Simulation summary

## AgAsSe2 in R-3m
r²SCAN results
in-plane (ab) electron effective mass: 0.14 m₀
conduction-band effective mass along c: 0.24 m₀

## C12H11ClN4O2Pd in C2/m
HSE06 results
theoretical Eg (direct): 2.38 eV
theoretical band gap including spin-orbit coupling: 2.37 eV

## ZnPd3O6 in Cmmm
r²SCAN results
shear elastic modulus: 54.9 GPa
Young modulus: 151 GPa
Poisson ratio (ν): 0.38
density: 7.28 g cm⁻³
bulk modulus: 202 GPa
universal anisotropy: 6.0

## C6H10Cu4I4N8S2 in P-1
r2SCAN+rVV10 shifted to the HSE06 gap results
refractive index at 22° from [001] at a wavelength of 589 nm: 1.98
index of refraction at 589 nm along a principal axis tilted 24° from b: 2.05
refractive index at 589 nm in a direction 8° from the a axis: 2.13

## C10H11N3O5 in P-1
r2SCAN+rVV10 results
C 2p electron count per atom (filled states): 2.6
normalized first moment of the occupied C 2p projected density of states about the VBM: -4.61 eV
H 1s electron count per atom (filled states): 0.6
normalized first moment of the occupied H 1s projected density of states about the VBM: -5.66 eV
O 2p electron count per atom (filled states): 4.6
normalized first moment of the occupied O 2p projected density of states about the VBM: -3.30 eV

## ScMnGa4 in Pmma
r²SCAN results
E_coh per atom: 3.49 eV atom⁻¹
density: 6.46 g cm⁻³

## K2U2HfTe6 in C2/m
HSE06 results
theoretical bandgap: 0.51 eV

## C4H6S4 in P21/c
r2SCAN+rVV10 results
dE_g/dP: -112 meV/GPa
theoretical derivative of the band gap with respect to ln V: 1.41 eV
theoretical slope of the minimum direct gap vs. ln(V/V0): 0.97 eV
bulk modulus: 12.6 GPa

## Cs2MoSe4 in Pnma
r2SCAN+rVV10 results
theoretical bandgap: 1.39 eV

## BaZn3Ga2 in C2/m
r²SCAN results
mean Ba Bader volume: 26.2 Å3
mean Zn Bader volume: 17.3 Å3
mean Ga Bader volume: 22.0 Å3

## Ba2PrRuO6 in Fm-3m
r²SCAN results
remark: 4f levels left out; 4f moments left out
dE_g/dP: -9.3 meV/GPa
theoretical derivative of the band gap with respect to ln V: 1.30 eV
theoretical slope of the minimum direct gap vs. ln(V/V0): 1.13 eV
log-log slope of magnetic moment versus volume: 0.15
bulk modulus: 140 GPa

## BaYb2Sb2 in P-3m1
HSE06 results
theoretical bandgap: 1.44 eV